When In4SrLi (Immm, orthorhombic) is calculated with G0W0@r²SCAN, the lifetime of electrons at 2 eV by G0W0 is 10.84 fs, the inelastic mean free path of electrons at 2 eV by G0W0 is 6.3 nm, the inelastic mean free path of electrons at 5 eV by G0W0 is 1.4 nm, the lifetime of holes at 2 eV by G0W0 is 4.4 fs and the inelastic mean free path of holes at 2 eV by G0W0 is 3.2 nm.
When Zn5Hf3 (Cmcm, orthorhombic) is calculated with G0W0@r²SCAN, the lifetime of electrons at 2 eV by G0W0 is 5.13 fs, the inelastic mean free path of electrons at 2 eV by G0W0 is 1.6 nm, the inelastic mean free path of electrons at 5 eV by G0W0 is 0.4 nm, the lifetime of holes at 2 eV by G0W0 is 3.0 fs and the inelastic mean free path of holes at 2 eV by G0W0 is 1.4 nm.
We ran G0W0@r²SCAN on NiCo2Ge2 (Pmma, orthorhombic) and found that its lifetime of electrons at 2 eV by G0W0 is 5.7 fs, its inelastic mean free path of electrons at 2 eV by G0W0 is 3.5 nm, its inelastic mean free path of electrons at 5 eV by G0W0 is 1.4 nm, its lifetime of holes at 2 eV by G0W0 is 2.5 fs and its inelastic mean free path of holes at 2 eV by G0W0 is 0.3 nm.
When Zr2Hf3N4 (C2/m, monoclinic) is calculated with G0W0@r²SCAN, the lifetime of electrons at 2 eV by G0W0 is 6.8 fs, the inelastic mean free path of electrons at 2 eV by G0W0 is 3.1 nm, the inelastic mean free path of electrons at 5 eV by G0W0 is 0.6 nm, the lifetime of holes at 2 eV by G0W0 is 4.2 fs and the inelastic mean free path of holes at 2 eV by G0W0 is 1.2 nm.